compound, symmetry, case, method, remark, result
MgLa2SnO6, R-3, -, SevenNet-0 (machine-learned potential), -, volume 13.3 A^3/atom
Rb2Zn2OSe2, C2/m, +1% uniaxial strain along [100], LDA, -, "strain energy per atom 0.622 meV per atom; σ (uniaxial, tension positive) 0.882 GPa"
Fr2MoCuI6, Fm-3m, at 1.5 GPa, r2SCAN+rVV10, not the ground state, magnetization M 0.30 μB/atom
InAl4P4Sb, R3m, -3% uniaxial strain along [11-20], M08-HX, -, theoretical min. direct gap 3.527 eV
Pb3ZnSeTe3, Cm, on the lattice of Cd3ZnSeTe3, HSEsol, -, theoretical min. direct gap 0.874 eV
Nb2PbC, P63/mmc, on the lattice of Nb2GaC, r2SCAN+rVV10, -, DOS within ~0.2 eV of EF 0.386 states/eV per atom
pirquitasite (silver zinc tin sulfide), I-4, -, HSE, -, theoretical min. direct gap 1.732 eV
V6N2O, P-31m, -, rMS-RPBEl, -, enthalpy of formation -0.88 eV atom⁻¹
Na2SrI4, C2/m, -, HSE, doubtful: it includes the strain energy of another functional's geometry, enthalpy of formation -1.67 eV atom⁻¹
Ti2ZrC3, Immm, on the lattice of Ti2VC3, r²SCAN, -, DOS within ~0.2 eV of EF 0.122 states/eV per atom; orientationally averaged unscreened plasma frequency 3.592 eV; orientation-averaged ρλ product 26.54 10⁻¹⁶ Ω m²
Mn5SbTe2, I4/mmm, -, HSE, -, magnetization M 2.39 μB/atom
GaAl4PAs4, Imm2, at 6 GPa, GGA-PBEsol, doubtful, static dielectric constant ε0 11.3
RuRh2Al3, P4/mmm, on the lattice of RuCo2Al3, r²SCAN, -, room-temperature resistivity 4.0 μΩ cm
MgAg2SiS4, P-42m, -, GGA-PBEsol, -, θD from elastic constants 265.2 K
ScNbMoGa, P4mm, +0.5% biaxial strain in the (110) plane, HISS, -, volume 17.6 A^3/atom
Ca3AlO, Pm-3m, -, HSE03, -, lowest zone-center optical phonon frequency (negative if imaginary) 152.0 1/cm
Al2CoRh3Ni2, Fmmm, -, PBEsol+DMFT, -, largest persistent d-electron local moment in the paramagnet 1.032 μ_B; highest instantaneous on-site magnetic moment of the d electrons 1.634 μ_B; quasiparticle mass enhancement 2.175
SnHg2ZnTe4, P-4m2, -, GGA-PBEsol, without LO-TO splitting, maximum zone-center phonon frequency (no LO-TO splitting) 171 1/cm
NaCuC2, P4/mmm, +1% uniaxial strain along [100], r²SCAN, -, lowest zone-center optical phonon frequency (negative if imaginary) 98.38 1/cm
In5N2P2As, R3m, -, rev-vdW-DF2, -, DOS within ~0.2 eV of EF 0.089 states/eV per atom
TaZnBi, I4/mmm, -, LDA, -, theoretical band gap 0.00 eV
strontium disilicide, P63/mmc, -, PBEsol+D3(BJ), doubtful: it includes the strain energy of another functional's geometry, energy per atom referenced to the I41/amd structure 46.42 meV per atom
Lu3S2, R-3m, -, r²SCAN, -, volume 22.0 A^3/atom
K4H2ClBr, P2/m, +3% biaxial strain in the (001) plane, HSE, without LO-TO splitting, maximum zone-center phonon frequency (no LO-TO splitting) 570 1/cm